Calculated properties

With rev-vdW-DF2, we obtain for Zr in place of one Rh atom 4.5 Å below the stepped Rh(211) surface (remark: this method missed its lab check on pure metals) a substitution energy (Zr taken from solid Zr, Rh returned to solid Rh) of -1.96 eV.
Calculations on Rh substituting for one Pd atom at a depth of 1.9 Å in Pd(100) with rev-vdW-DF2 (remark: this method missed its lab check on pure metals) yield a substitution energy (Rh taken from solid Rh, Pd returned to solid Pd) of 0.27 eV and a segregation energy (from the like site 3.9 Å deep, negative if this site is favored) of 0.01 eV.
With PBEsol on r2SCAN geometries, we obtain for Bi at an W site in a-W2C (unweighted average over sites) (remark: not checked against measurements; a learned potential made the glass) a substitution energy (against bulk Bi and bulk W) of 3.34 eV.
Calculations on Pd in place of one Co atom 3.8 Å below the Si-terminated CoSi2(111) surface with rev-vdW-DF2 (remark: this method missed its lab check on pure metals; the thin clean slab is slightly more stable with its upper planes slid) yield a substitution energy (Pd taken from solid Pd, Co returned to ferromagnetic solid Co) of 0.68 eV.
With rev-vdW-DF2, we obtain for substitutional Rh (Ru site, 4.2 Å deep) in Ru/Si-terminated RuSi(110) (CsCl prototype) (remark: this method missed its lab check on pure metals) a substitution energy (Rh taken from solid Rh, Ru returned to solid Ru) of -0.11 eV.
With BEEF-vdW on rescaled rev-vdW-DF2 geometries, we obtain for Pd in place of one Al atom 4.4 Å below the Al/Ir-terminated IrAl(110) surface (remark: the same calculation in rev-vdW-DF2 missed its lab check on pure metals) a substitution energy (Pd taken from solid Pd, Al returned to solid Al) of 3.07 eV.
With r2SCAN+rVV10 on rescaled rev-vdW-DF2 geometries, we obtain for niobium replacing one silicon atom 2.8 Å beneath the C54-phase TiSi2(131) surface terminated by silicon and titanium (axes chosen so that a < b < c) (remark: the same calculation in rev-vdW-DF2 missed its lab check on pure metals) a substitution energy (Nb taken from solid Nb, Si returned to solid Si) of 1.10 eV and a segregation energy (from the like site 4.6 Å deep, negative if this site is favored) of -0.37 eV.
Calculations on Rh in place of one Mo atom 1.5 Å below the Si-terminated Mo3Si(110) surface with BEEF-vdW on rescaled rev-vdW-DF2 geometries (remark: the same calculation in rev-vdW-DF2 missed its lab check on pure metals) yield a substitution energy (Rh taken from solid Rh, Mo returned to solid Mo) of 0.36 eV and a segregation energy (from the like site 4.1 Å deep, negative if this site is favored) of -0.22 eV.
With RPBE on rescaled rev-vdW-DF2 geometries, we obtain for H in place of one Ir atom in the top plane of the Ir(100) surface (H sits at the side of the vacancy, whose formation is included) (remark: the same calculation in rev-vdW-DF2 missed its lab check on pure metals; the real surface reconstructs, unlike this one; metastable, as the impurity lies lower away from the site) a substitution energy (H taken from gaseous ½ H2, Ir returned to solid Ir) of 0.87 eV and a segregation energy (from the like site 3.8 Å deep, negative if this site is favored) of -1.10 eV.
Calculations on Sc in place of one Si atom in the top plane of the Si-terminated tetragonal MoSi2(112) surface with RPBE on rescaled rev-vdW-DF2 geometries (remark: the same calculation in rev-vdW-DF2 missed its lab check on pure metals) yield a substitution energy (Sc taken from solid Sc, Si returned to solid Si) of -0.93 eV and a segregation energy (from the like site 4.4 Å deep, negative if this site is favored) of -1.91 eV.
Calculations on Si in place of one N atom 4.3 Å below the TiN(100) surface with RPBE on rescaled rev-vdW-DF2 geometries (remark: the same calculation in rev-vdW-DF2 missed its lab check on pure metals; run without spin, though it may be magnetic) yield a substitution energy (Si taken from solid Si, N returned to gaseous NH3 minus 3/2 H2) of 5.22 eV.
With PBEsol on r2SCAN geometries, we obtain for Be at an Ti site in a-Ru50Ti50 (unweighted average over sites) (remark: not checked against measurements; a learned potential made the glass; only 1 site gave a value) a substitution energy (against bulk Be and bulk Ti) of 0.68 eV.
Calculations on the TiSi(210) slab with one Mg atom substituted at the Si site 0.7 Å below its Si/Ti-terminated surface (lattice parameters b < c < a, Mg relaxed off-site) with rev-vdW-DF2 (remark: this method missed its lab check on pure metals) yield a substitution energy (Mg taken from solid Mg, Si returned to solid Si) of 2.25 eV and a segregation energy (from the like site 5.0 Å deep, negative if this site is favored) of -0.40 eV.
With rev-vdW-DF2, we obtain for Ag substituting for one Mo atom at a depth of 2.5 Å in Mo(111) (remark: this method missed its lab check on pure metals) a substitution energy (Ag taken from solid Ag, Mo returned to solid Mo) of 2.22 eV and a segregation energy (from the like site 5.2 Å deep, negative if this site is favored) of 0.06 eV.
Calculations on Pd at an Ta site in a-Ru37Ta37N26 (unweighted average over sites) with PBEsol on r2SCAN geometries (remark: not checked against measurements; a learned potential made the glass; only 2 sites gave a value) yield a substitution energy (against bulk Pd and bulk Ta) of 2.04 eV.
With RPBE on rescaled rev-vdW-DF2 geometries, we obtain for Nb in place of one Co atom in the top plane of the ferromagnetic Co(0001) surface (remark: the same calculation in rev-vdW-DF2 missed its lab check on pure metals) a substitution energy (Nb taken from solid Nb, Co returned to ferromagnetic solid Co) of 0.18 eV and a segregation energy (from the like site 4.0 Å deep, negative if this site is favored) of -0.07 eV.
Calculations on Sn in place of one Ni atom 3.4 Å below the ferromagnetic Ni(100) surface with BEEF-vdW on rescaled rev-vdW-DF2 geometries (remark: the same calculation in rev-vdW-DF2 missed its lab check on pure metals) yield a substitution energy (Sn taken from solid α-Sn, Ni returned to ferromagnetic solid Ni) of -0.10 eV and a segregation energy (from the like site 5.2 Å deep, negative if this site is favored) of 0.01 eV.
Calculations on platinum replacing one tantalum atom 0.6 Å below the nitrogen-terminated (10-11) face of ε-phase TaN with rev-vdW-DF2 (remark: this method missed its lab check on pure metals) yield a substitution energy (Pt taken from solid Pt, Ta returned to solid Ta) of 1.89 eV.
With RPBE on r2SCAN geometries, we obtain for Sn at an Ni site in a-Ni50Ta50 (unweighted average over sites) (remark: not checked against measurements; a learned potential made the glass; only 2 sites gave a value) a substitution energy (against bulk Sn and bulk Ni) of 1.12 eV.
With RPBE on r2SCAN geometries, we obtain for In at an Ni site in a-Ni55W45 (unweighted average over sites) (remark: not checked against measurements; a learned potential made the glass) a substitution energy (against bulk In and bulk Ni) of 1.44 eV.
With rev-vdW-DF2, we obtain for Pd in place of one Ni atom in the top plane of the Ni-terminated δ-Ni2Si(100) surface (axes b < a < c) (remark: this method missed its lab check on pure metals; the clean slab may be magnetic) a substitution energy (Pd taken from solid Pd, Ni returned to ferromagnetic solid Ni) of -0.39 eV.
Calculations on B on Ti's site in amorphous TiSi (mean over sites) with PBEsol on r2SCAN geometries (remark: not checked against measurements; a learned potential made the glass) yield a substitution energy (against bulk B and bulk Ti) of 2.52 eV.
Calculations on Nb in place of one Cu atom 3.7 Å below the Cu(110) surface with RPBE on rescaled rev-vdW-DF2 geometries (remark: the same calculation in rev-vdW-DF2 missed its lab check on pure metals) yield a substitution energy (Nb taken from solid Nb, Cu returned to solid Cu) of 1.16 eV.
With RPBE on rescaled rev-vdW-DF2 geometries, we obtain for Pt substituting for one Ru atom at a depth of 2.3 Å in Ru(10-11) (remark: the same calculation in rev-vdW-DF2 missed its lab check on pure metals) a substitution energy (Pt taken from solid Pt, Ru returned to solid Ru) of 0.29 eV and a segregation energy (from the like site 4.4 Å deep, negative if this site is favored) of 0.31 eV.